formula, space group, case, theory, remark, surface energy [J/m2]
Rh5Pt3(1 1 0) slab, "P4/mmm, No. 123", film 5.7 angstroms in thickness, optB88-vdW, doubtful: it includes the strain energy of another functional's geometry, 2.40
V3Zn2N(0 0 1) slab, "P4_132, No. 213", film 9.7 angstroms in thickness, AM05, doubtful: it includes the strain energy of another functional's geometry, 3.37
SrPt2SnAs(0 1 0) slab, "P2_1/m, No. 11", film 8.9 angstroms in thickness, GGA-PBEsol, -, 0.79
Sr5AgZn4, P4/mmm, "(101) surface, 7.5 Å film", GGA-PBEsol, -, 0.70
Sc2NiIn(1 1 0) slab, "P4/mmm, No. 123", film 4.5 angstroms in thickness, GGA-PBEsol, -, 1.20
BaRhCu2, R-3m, "(11-20) surface, 6.4 Å film", r²SCAN, -, 1.15
CaLa2Te3(10-10) slab, "P-3m1, No. 164", film 15.5 angstroms in thickness, GGA-PBEsol, -, 1.01
Y3NiIn2Ga3(10-10) slab, "P-62m, No. 189", film 6.1 angstroms in thickness, r²SCAN, -, 1.02
SrZn3(1 0 0) slab, "Pmmn, No. 59", film 8.6 angstroms in thickness, HISS, doubtful: it includes the strain energy of another functional's geometry, 0.81
PdAl3, Pnma, "(100) surface, 6.7 Å film", GGA-PBEsol, -, 1.29
CaZn2AlSi, I-4m2, "(100) surface, 8.0 Å film", GGA-PBEsol, -, 1.01
LaAg4Al2, I4/mmm, "(100) surface, 7.0 Å film", r2SCAN+SOC, doubtful: it includes the strain energy of another functional's geometry, 1.10
SrBeAsH(11-20) slab, "P3m1, No. 156", film 9.9 angstroms in thickness, HSE, -, 0.79
In4AlAs3Sb2, Cm, "(010) surface, 8.7 Å film", vdW-DF2, doubtful: it includes the strain energy of another functional's geometry, 0.40
TiTa2Si2(1 0 0) slab, "P4/mbm, No. 127", film 13.2 angstroms in thickness, GGA-PBEsol, -, 3.07
GeSiCSn, Pmm2, "(010) surface, 16.9 Å film", HSE12s, doubtful: it includes the strain energy of another functional's geometry, 1.24
Mg3Hf3Zr(0001) slab, "P6_3/m, No. 176", film 9.9 angstroms in thickness, PET-MAD-S 1.6 (machine-learned potential), -, 1.41
V4Al3(1 0 0) slab, "I4/mmm, No. 139", film 7.8 angstroms in thickness, SevenNet-l3i5 (machine-learned potential), -, 2.09
AgCu, P4/nmm, "(001) surface, 14.0 Å film", r2SCAN+D3(BJ), doubtful: it includes the strain energy of another functional's geometry, 1.41
HfGeTe, P4/nmm, "(100) surface, 7.7 Å film", GGA-PBEsol, -, 1.32
Au8InSn2(0 0 1) slab, "C2/m, No. 12", film 6.4 angstroms in thickness, r²SCAN, doubtful: it includes the strain energy of another functional's geometry, 0.55
La2InGa(1 1 0) slab, "Fm-3m, No. 225", film 10.8 angstroms in thickness, PET-OMat-S (machine-learned potential), -, 0.69
USbS(1 0 0) slab, "P4/nmm, No. 129", film 8.0 angstroms in thickness, DFT-LDA, doubtful: it includes the strain energy of another functional's geometry, 0.96
Cd4ZnS4Te(11-20) slab, "R3m, No. 160", film 6.2 angstroms in thickness, HSE, -, 0.31